{"formula": "AlN(0001) with 0.75 ML NH2 + 0.25 ML NH3 on the surface Al atoms", "case": "reaction N-H* + Si(nPr)(OMe)3 → N-Si(nPr)(OMe)2* + MeOH (Si(nPr)(OMe)3 = trimethoxy(propyl)silane), 1.00 nm² slab cell, gas phase at 10 Pa", "xc": "transition-state theory on rev-vdW-DF2//r2SCAN+rVV10", "remark": "this method missed its lab check on sticking probabilities; a higher saddle may lie on the way; the polar slab has an unscreened field", "log10 of the net rate per site in s⁻¹, ignoring competing reactions (150 °C)": -16.2, "log10 of the net rate per site in s⁻¹, ignoring competing reactions (250 °C)": -14.0, "log10 of the net rate per site in s⁻¹, ignoring competing reactions (350 °C)": -12.5, "log10 of the net rate per site in s⁻¹, ignoring competing reactions (450 °C)": -11.4}
{"formula": "Co on Al(100) in pseudomorphic registry", "xc": "r2SCAN+rVV10", "biaxial misfit strain (positive if stretched) (against bcc (100) at the same volume per atom) [%]": 2.1}
{"formula": "Si(100) 2×1 with both atoms of every dimer bearing one Cl", "case": "etch step (*Ge)2(*GeCl)SiCl + HCl(g) → (*Ge)2SiCl2 + *GeHCl (HCl breaking the Si-Ge dimer bond; Ge in place of three of the site's Si neighbours), in-plane supercell area: 1.18 nm2", "xc": "rev-vdW-DF2//r2SCAN+rVV10", "remark": "not checked against measurements", "adsorption energy before reaction (negative if bound) [eV]": -0.17, "reaction energy (from the separated reactants to the product) [eV]": 0.13}
{"formula": "gas-phase reaction Rh2Cl2(PF3)4 → Rh2Cl2(PF3)3 + PF3", "xc": "rev-vdW-DF2//PBE0-D3(BJ)", "remark": "not checked against measurements", "reaction enthalpy at 298 K [kJ/mol]": 197.0}
{"formula": "clean (110) facet of Mo", "case": "reaction FC6H4NH2 → C6H5FN* + H* (by N-H scission), 1.12 nm² periodic slab model", "xc": "optB88-vdW//r2SCAN+rVV10", "remark": "not checked against measurements", "reaction energy (from the separated reactants to the adsorbed products, with the surface annealed) [eV]": -3.21}
{"formula": "zirconium osmium silicide ZrOsSi", "sg": "Pnma", "case": "structure optimized with r2SCAN, axes chosen so that c > a > b", "xc": "r2SCAN + Boltzmann transport with a constant mean free path", "remark": "this method missed its lab check; it has a gap, or nearly one, in some functional, so may be no metal; the bands' parts of the mean Hall coefficient nearly cancel, so unequal scattering could change even its sign", "apparent carrier density from the size of the mean Hall coefficient at 295 K [×10²² cm⁻³]": 0.195, "Hall mobility at 295 K per nm of mean free path [cm²/(V s)]": 2.32}
{"formula": "nickel monoaluminide", "sg": "Pm-3m", "case": "Li diffusing by the vacancy mechanism, substitutional on the Ni site, paired with V_Ni", "xc": "r2SCAN", "remark": "not checked against measurements", "solute-vacancy binding energy (positive if they attract) [eV]": 0.06}
{"formula": "gaseous VBr4", "case": "name: vanadium tetrabromide", "xc": "ωB97M-V//ωB97X-D3(BJ)", "change in the cation's energy on relaxing from the neutral's geometry [eV]": -0.19, "change in the anion's energy on relaxing from the neutral's geometry [eV]": -0.44}
{"formula": "TiN", "sg": "Fm-3m", "case": "Fe on N's site", "xc": "r2SCAN", "remark": "not checked against measurements", "solution energy (against bulk Fe and N2) [eV]": 7.28}
{"formula": "sinoite (disilicon dinitride oxide)", "case": "O_N-H_i pair, charge -1, spin 1/2, about C1 symmetry, nucleus: Si with 1 H at 1.47 Å, 1 O at 1.66 Å, 2 N at 1.80 to 1.81 Å and 1 Si at 2.48 Å, 2.48 Å from the atom with the most spin", "xc": "r2SCAN on HSE06 geometries", "remark": "this charge is never the stable one", "net spin on the atom (in its Voronoi cell) [electrons]": 0.162}
{"formula": "surface reaction CH2NC* + O* ⟶ CHNC* + OH* on the Ru(0001) slab", "xc": "optB88-vdW//rev-vdW-DF2", "remark": "not checked against measurements", "reaction energy (each species adsorbed separately) [eV]": 0.70}
{"formula": "a-GaZnO (Ga:Zn = 1:5)", "case": "Ga atom (bonded to 4 O; 3.52 Å from the defect) at an O vacancy holding two H (charge 0; as two H on metals; the missing O was bonded to 4 Zn; nearest metals Zn at 1.7 Å, Zn at 1.8 Å, Zn at 2.8 Å, Zn at 2.9 Å and Zn at 3.7 Å)", "xc": "LAK on r2SCAN geometries", "remark": "such values missed their lab check; a learned potential made the glass; the sign means little, as η is near 1", "quadrupole coupling C_Q of ⁷¹Ga [MHz]": -12.6}
{"formula": "low-density a-InGaZnO4 model with ρ = 5.24 g·cm⁻³", "case": "In atom (bonded to 4 O; to 5 O without the defect; 2.54 Å from the defect) at an O vacancy (charge +2; the missing O was bonded to 1 In, 1 Ga and 1 Zn; nearest metals In at 2.5 Å, Zn at 2.7 Å, Ga at 2.8 Å, Zn at 3.0 Å and In at 3.1 Å)", "xc": "LAK on r2SCAN geometries", "remark": "such values missed their lab check, which had only other elements; a learned potential made the glass", "quadrupole coupling C_Q of ¹¹⁵In [MHz]": -243}
{"formula": "reaction Zn(hfac)* → Zn* + hfac* on Rh(111)", "case": "hfac: hexafluoroacetylacetonate", "xc": "rev-vdW-DF2", "remark": "this method missed its lab check", "activation barrier from the adsorbed reactant [eV]": 0.21}
{"formula": "the gas-phase reaction MoCl3(NH2)2 → MoCl3(NH2) + NH2", "xc": "ωB97M-V//PBE0-D3(BJ)", "remark": "not checked against measurements", "bond dissociation enthalpy at 298 K [kJ/mol]": 231.6, "Gibbs energy of reaction at 298 K and 1 bar [kJ/mol]": 175, "Gibbs energy of reaction at 500 K and 1 bar [kJ/mol]": 138, "Gibbs energy of reaction at 700 K and 1 bar [kJ/mol]": 102}
{"formula": "amorphous In-Zn oxide (In:Zn = 1:3)", "case": "O atom (neighbours Zn at 1.95 Å (which has 4 O), Zn at 2.00 Å (4 O), Zn at 2.03 Å (4 O), Zn at 2.10 Å (4 O)), defect-free, quenched sample 4, 1 eV broadening, energy scale calibrated to ZnO's measured peak", "xc": "r2SCAN with a full core hole", "remark": "such values missed their lab check; a learned potential made the glass", "onset of the O K-edge absorption (where the cross-section reaches 0.25 Mb) [eV]": 531.95, "centroid of the O K-edge absorption (over 528 to 548 eV) [eV]": 538.39, "peak energy of the O K-edge absorption (1st of 2 peaks) [eV]": 534.2, "peak energy of the O K-edge absorption (2nd of 2 peaks) [eV]": 538.3}
{"formula": "clean InP(110)", "case": "N atom (in C2H6N; bonded to 2 C, and to In of the surface) of the adsorbed product of the step SiMe3(NMe2) → SiMe3* + NMe2*, surface coverage 0.68 nm⁻²", "xc": "r2SCAN ΔSCF on r2SCAN+rVV10 geometries", "remark": "not checked against measurements; the product may have lower forms", "core-level N 1s binding-energy shift (relative to N bonded to 2 C and Si in gaseous SiMe3(NMe2)) [eV]": -2.05, "initial-state part of the N 1s shift (relative to N bonded to 2 C and Si in gaseous SiMe3(NMe2)) [eV]": 0.21, "final-state (screening) part of the N 1s shift (relative to N bonded to 2 C and Si in gaseous SiMe3(NMe2)) [eV]": -2.26}
{"formula": "gas-phase electron-impact dissociative ionization e + RuH2(PF3)2 → RuH(PF3)2⁺ + H + 2e", "xc": "PBE0-D3(BJ)//ωB97X-D3(BJ)", "remark": "not checked against measurements", "thermochemical threshold energy at 0 K [eV]": 9.99}
{"formula": "one Mo atom on free-standing monolayer 1H-WSe2 with a vacancy of one W and three of its Se neighbours (cut from the upper face)", "case": "at its deepest site", "xc": "r2SCAN+rVV10", "height above the sheet's mid-plane [Å]": -0.13, "Bader charge of Mo [e]": 0.71, "Hirshfeld moment of Mo [μB]": 0.00, "net spin moment [μB]": 0, "shortest Mo-Se distance [Å]": 2.48, "shortest Mo-W distance [Å]": 3.14}
{"formula": "a-Si3N4 surface bearing 4.3 NH2 groups and 4.3 NH groups per nm²", "case": "reaction [C4H10O3Si]H* + Hf(NMe2)4 → [C4H10O3Si]Hf(NMe2)3* + HNMe2 (Hf(NMe2)4 = tetrakis(dimethylamido)hafnium) at a full inhibitor layer of butyltrihydroxysilane (bound by Si(nBu)(OH)3 + NH2* → SiC4H11O3* + NH3; 3.4 per nm²), less one molecule per cell,, 1.16 nm² periodic slab model", "xc": "rev-vdW-DF2//r2SCAN+rVV10", "remark": "not checked against measurements; an unconfirmed saddle; its edge-sharing tetrahedra may be unusually reactive; one patch of a glass that a learned potential made; the reference layer relaxed to a lower form; the slab has a lower form", "transition-state energy (relative to the separated reactants) [eV]": -1.02, "activation barrier (from the adsorbed state) [eV]": 0.18}
{"formula": "an isolated pair of neutral Ca and Sn atoms", "case": "lowest electronic state found, spin-unrestricted", "xc": "scalar-relativistic r2SCAN", "net number of unpaired spins (0.7 Å apart)": 4, "net number of unpaired spins (0.8 Å apart)": 4, "net number of unpaired spins (0.9 Å apart)": 4, "net number of unpaired spins (1 Å apart)": 2, "net number of unpaired spins (1.1 Å apart)": 2, "net number of unpaired spins (1.2 Å apart)": 0.00}
{"formula": "gaseous TaCl2(NH2)⁻", "case": "doublet, anion of: amidodichlorotantalum", "xc": "ωB97X-D3(BJ)", "remark": "a ground state's spin is unsure", "Ta-Cl distance (center to ligand) [Å]": 2.352, "Ta-N distance [Å]": 1.983, "Cl-Ta-Cl angle [degrees]": 141, "Cl-Ta-N angle [degrees]": 109}
{"formula": "nickel monosilicide", "sg": "Pnma", "case": "structure type MnP, lattice parameters b < a < c, [011] tensile test under uniaxial stress conditions", "xc": "r2SCAN", "volume change (at 1% tensile strain) [%]": 0.6, "volume change (at 2.5% tensile strain) [%]": 1.4, "volume change (at 5% tensile strain) [%]": 2.5, "volume change (at 6.2% tensile strain) [%]": 2.9, "volume change (at 7.5% tensile strain) [%]": 3.3}
{"formula": "the reaction Pt(CH2CHCH2)2(g) + 2 SiH3Cl(g) → PtSi(s) + 2 CH3CHCH2(g) + SiCl2(g) + 2 H2(g)", "xc": "optB88-vdW//rev-vdW-DF2", "remark": "this method missed its lab check, putting depositions too far uphill", "electronic reaction energy [eV]": -2.00, "reaction free energy with each gas at 1 bar (200 °C) [eV]": -3.36, "reaction free energy with each gas at 1 bar (300 °C) [eV]": -3.65, "reaction free energy with each gas at 1 bar (400 °C) [eV]": -3.93}
{"formula": "5-layer stack of BN in Ab Ca Ac Ba Ab stacking", "case": "stacking notation starts at the bottom, capitals mark anions", "xc": "LDA", "remark": "not checked against measurements", "valence band maximum relative to the vacuum above [eV]": -6.134, "conduction band minimum relative to the vacuum above [eV]": -2.156}
{"formula": "gaseous WCl3", "case": "name: tungsten trichloride", "xc": "ωB97M-V//ωB97X-D3(BJ)", "change in the anion's energy on relaxing from the neutral's geometry [eV]": -0.48}
{"formula": "the gas-phase protolysis SnCl2 + N2H4 → Sn(NH2NH)Cl + HCl", "xc": "CCSD(T)//ωB97X-D3(BJ)", "reaction enthalpy at 298 K [kJ/mol]": 66.5}
{"formula": "beta-gallium(III) oxide", "case": "V_O-H_i pair, O site, CN = 3 (Ga), d_avg = 1.91 Å, M = 0 μB (q = +3), 1 μB (q = +2), metastable at q = +3", "xc": "HISS", "remark": "it has rearranged away from the named sites; one charge is never the lowest (negative U); the pair isn't bound at some charges; from an extrapolated curve; such values missed their lab check", "relaxation energy (charge +2, from the geometry of charge +3) [eV]": 2.00}
{"formula": "single Ru vacancy at the mixed Al/Ru-terminated Ru2Al3(110) surface (Os2Al3 type)", "case": "bulk-terminated surface", "xc": "r2SCAN", "remark": "this method missed its lab check on pure metals' adatoms; a lower path may exist; uses lower magnetic states in which it wasn't relaxed; this ideal face wouldn't be stable in equilibrium", "migration barrier (across [-110]) [eV]": 2.78, "activation energy of diffusion, formation plus migration (across [-110], stoichiometric crystal at 300 °C) [eV]": 3.25}
{"formula": "AlF2I* on Al-terminated Al3Ta(110)", "xc": "optB88-vdW//rev-vdW-DF2", "remark": "the same calculation in rev-vdW-DF2 missed its lab check", "adsorption energy (negative if bound) [eV]": -2.54, "formation energy (against Al(s), HF(g), HI(g) and H2(g)) [eV]": -6.22}
{"formula": "hydroxylated anatase TiO2(001), with 4.7 terminal OH per nm²", "case": "Ti atom (in Cl2Ti; bonded to 2 Cl, and to 2 O of the surface) of the adsorbed product of the step O-H* + O-TiCl3* → (O)2TiCl2* + HCl (earlier: TiCl4 binds at O-H and loses Cl as HCl), coverage 0.78 per nm²", "xc": "r2SCAN ΔSCF on r2SCAN+rVV10 geometries", "remark": "its lab check passed, but had no case like this; the real surface's full reconstruction is left out; the product may have lower forms; less sure for a transition metal in a compound", "core-level Ti 2p3/2 binding-energy shift (relative to the substrate's own line) [eV]": -0.37, "initial-state part of the Ti 2p3/2 shift (relative to the substrate's own line) [eV]": -0.77, "final-state (screening) part of the Ti 2p3/2 shift (relative to the substrate's own line) [eV]": 0.40}
{"formula": "reaction Si(NH2)2(SiH3)(NHSiH3) + H3PO4 → SiH3(NH2) + Si(NH2)2(SiH3)(OP(O)(OH)2) in water", "case": "undissociated solutes at 1 mol L⁻¹ in pure water, no explicit solvent molecules", "xc": "ωB97M-V/SMD//B3LYP-D4", "remark": "checked against only a few measurements", "Gibbs energy of reaction at 25 °C [kJ/mol]": -61.3, "electronic energy of reaction [kJ/mol]": -74.2}